Calculated properties

compound; symmetry; case; functional; dopant E_form (mid-gap Fermi level) [eV]
lambda-Ta2O5; Pbam; Zr on Ta's site; the study of a defect (r²SCAN, against HSE06's band edges, with one trapped carrier's self-interaction removed); 0.35
monoclinic PbCd3Si2O9; P21/c, monoclinic; Na-on-Cd substitution; the study of a defect (r²SCAN, against HSE06's band edges); 0.83
Y3NbO7; C2221; Ca on Y's site; the study of a defect (r²SCAN, against HSE06's band edges); 0.12
tetragonal BaLaH2OCl; P4/nmm, tetragonal; K-on-Ba substitution; the study of a defect (r²SCAN+rVV10, against HSE06's band edges); 1.65
orthorhombic RbGeOF; Pna21, orthorhombic; Ga-on-Ge substitution; the study of a defect (r²SCAN+rVV10, against HSE06's band edges); 1.87
CaGe(BO3)2; R-3; Be on B's site; the study of a defect (r²SCAN, against HSE06's band edges, with one trapped carrier's self-interaction removed); 0.97
monoclinic Rb2Zn2O3; P21/m, monoclinic; Li-on-Zn substitution; the study of a defect (r²SCAN, against HSE06's band edges, with one trapped carrier's self-interaction removed); 0.18
CsSbSe2; P21/c; Sn on Sb's site; the study of a defect (r²SCAN, against HSE06's band edges, with one trapped carrier's self-interaction removed); 0.45